1. Y3Rh2In (P4/mmm, no. 123), (110) surface, 4.8-Å-thick slab: vdW-DF2 (remark: doubtful) electronic density of states near the Fermi level (within about 0.2 eV) 0.715 states/eV per atom
2. NiSbTe (P213, no. 198), (110) surface, 8.9-Å-thick slab: r2SCAN meta-GGA electronic density of states near the Fermi level (within about 0.2 eV) 0.436 states/eV per atom
3. Ba5Sr2, (11-20) surface slab, approx. thickness: 10 Å, orientation: {110} (parent cubic basis), substitution: La for outermost Ba: DFT (PBEsol) electronic density of states near the Fermi level (within about 0.2 eV) 1.733 states/eV per atom
4. ScPtSn, (110) surface slab, film thickness ~9 Å: rMS-RPBEl electronic density of states near the Fermi level (within about 0.2 eV) 0.708 states/eV per atom
5. Ni2ZnAl2 (P-3m1, no. 164), (0001) surface, 4.9-Å-thick slab: DFT-LDA (remark: doubtful) electronic density of states near the Fermi level (within about 0.2 eV) 0.484 states/eV per atom
6. Ni2Ga2Al, (11-20) surface slab, ~8 Å thick, indexed on the ordered crystal's axes, outermost Al replaced by In: DFT-LDA electronic density of states near the Fermi level (within about 0.2 eV) 0.436 states/eV per atom
7. CaHfIr (P4/nmm, no. 129): r2SCAN+SOC electronic density of states near the Fermi level (within about 0.2 eV) 1.062 states/eV per atom
8. Au2SnBi2 (P21/m, no. 11), (010) surface, 6.5-Å-thick slab: r2SCAN meta-GGA (remark: doubtful) electronic density of states near the Fermi level (within about 0.2 eV) 0.236 states/eV per atom
9. BaSbAs (P3m1, no. 156), (11-20) surface, 12.0-Å-thick slab: HSE06 hybrid DFT electronic density of states near the Fermi level (within about 0.2 eV) 0.243 states/eV per atom
10. Sr2Ca6Ir (Fm-3m, no. 225), (111) surface, 19.5-Å-thick slab: r2SCAN meta-GGA (remark: doubtful) electronic density of states near the Fermi level (within about 0.2 eV) 0.781 states/eV per atom
11. YRh3P (I4mm), (100) surface, 3.9 Å film: r2SCAN meta-GGA electronic density of states near the Fermi level (within about 0.2 eV) 0.500 states/eV per atom
12. Mg3ZnAl (C2/m, no. 12), (110) surface, 8.3-Å-thick slab: r2SCAN meta-GGA electronic density of states near the Fermi level (within about 0.2 eV) 0.436 states/eV per atom
13. HfZrO (P3m1, no. 156): r2SCAN meta-GGA electronic density of states near the Fermi level (within about 0.2 eV) 0.241 states/eV per atom, ⟨vF⟩ 6.418 10⁵ m/s
14. CrAl4, (101) surface slab, ~12 Å thick ({215} of the parent tetragonal lattice), outermost Al replaced by Ga: rMS-RPBEl electronic density of states near the Fermi level (within about 0.2 eV) 0.478 states/eV per atom, spin polarisation in the vicinity of the Fermi level -17.96 %, largest on-site spin moment 2.907 μ_B
15. Rh2In2Sn (P4/mbm), (101) surface, 11.4 Å film: DFT (PBEsol) electronic density of states near the Fermi level (within about 0.2 eV) 0.552 states/eV per atom
16. LaIrAl3 (I4mm, no. 107), (100) surface, 4.3-Å-thick slab: BLYP electronic density of states near the Fermi level (within about 0.2 eV) 0.713 states/eV per atom
17. Ag5Al (P-3m1, no. 164), (10-10) surface, 10.0-Å-thick slab: r2SCAN+SOC electronic density of states near the Fermi level (within about 0.2 eV) 0.278 states/eV per atom
18. AgCuAl3 (I4mm), (110) surface, 11.9 Å film: MGGAC (remark: doubtful) electronic density of states near the Fermi level (within about 0.2 eV) 0.420 states/eV per atom
19. NbSe4 (P4/mcc, no. 124), (100) surface, 11.8-Å-thick slab: DFT (PBEsol) electronic density of states near the Fermi level (within about 0.2 eV) 0.435 states/eV per atom
20. HfFeRhAl, (110) surface slab, film thickness ~9 Å: MS-B86bl electronic density of states near the Fermi level (within about 0.2 eV) 0.433 states/eV per atom, spin polarisation in the vicinity of the Fermi level -25.52 %, largest on-site spin moment 2.074 μ_B
21. Cu5In (P-62m, no. 189), (10-10) surface, 7.9-Å-thick slab: HISS electronic density of states near the Fermi level (within about 0.2 eV) 0.279 states/eV per atom
22. Ba2Sr6Ca (C2/m, no. 12), (100) surface, 6.2-Å-thick slab: DFT-LDA (remark: doubtful) electronic density of states near the Fermi level (within about 0.2 eV) 1.127 states/eV per atom
23. RuPtO4 (P21/c), (010) surface, 9.0 Å film: DFT-LDA electronic density of states near the Fermi level (within about 0.2 eV) 0.700 states/eV per atom
24. MnAl6Si2 (P-62m, no. 189): HSE12s electronic density of states near the Fermi level (within about 0.2 eV) 0.227 states/eV per atom
25. BaAg3In, (100) surface slab, t ≈ 8 Å, outermost Ag atoms replaced with Cu: HSE06 hybrid DFT electronic density of states near the Fermi level (within about 0.2 eV) 0.438 states/eV per atom
26. TaSn2SSe5 (Cm, no. 8): r2SCAN+D3(BJ)-ATM electronic density of states near the Fermi level (within about 0.2 eV) 0.192 states/eV per atom
27. Rh2Pd3, (0001) surface slab, approx. thickness: 11 Å, orientation: {111} (parent cubic basis), substitution: Cu for outermost Rh: DFT (PBEsol) electronic density of states near the Fermi level (within about 0.2 eV) 1.146 states/eV per atom
28. VSiSb (P4/nmm, no. 129), (100) surface, 7.0-Å-thick slab: MVS electronic density of states near the Fermi level (within about 0.2 eV) 0.380 states/eV per atom, spin polarisation in the vicinity of the Fermi level -47.95 %, largest on-site spin moment 1.670 μ_B
29. Nb5AlSn2 (I4/mcm, no. 140), (101) surface, 6.9-Å-thick slab: HSE06 hybrid DFT electronic density of states near the Fermi level (within about 0.2 eV) 0.554 states/eV per atom
30. Ni3Cu5In4 (P-3m1, no. 164), (10-10) surface, 11.1-Å-thick slab: HSE06 hybrid DFT electronic density of states near the Fermi level (within about 0.2 eV) 0.349 states/eV per atom
31. La6CN2 (P-1, no. 2): HSE06 hybrid DFT electronic density of states near the Fermi level (within about 0.2 eV) 0.698 states/eV per atom
32. Y2GeAs, (010) film, about 11 Å thick (on the ordered crystal's own axes), with Sc for the outermost Y: HSE06 hybrid DFT electronic density of states near the Fermi level (within about 0.2 eV) 0.297 states/eV per atom